Computed values

| Crystal | Symmetry | Case | Theory | Result |
|---|---|---|---|---|
| NiCo5(10-11) surface | No. 189 | outermost layer a half-occupied layer of Co, subsurface Co, Co and Ni | r²SCAN | mean in-plane tensile surface stress 1.4 N/m |
| ZnGaInO4 | No. 10 | (F_O + Hf_In) complex, chemically ordered alloy | r²SCAN | association energy ((F_O–Hf_In) (q = +2) from F_O (q = +1) + Hf_In (q = +1), energy cost of separating the pair) -0.14 eV |
| gamma-Zn8Au5(100) surface | - | outermost layer a half-occupied layer of Au, subsurface 2 Zn | r²SCAN | mean in-plane tensile surface stress 1.3 N/m |
| Bi13O20(100) surface | No. 197 | outermost layer 2 O, subsurface 4 Bi and, on the other side, outermost layer 2 O, subsurface Bi2O2 | r²SCAN | average surface energy 0.59 J m-2; empty surface state depth below E_C 0.25 eV; isotropic part of the mean tensile surface stress -0.1 N/m |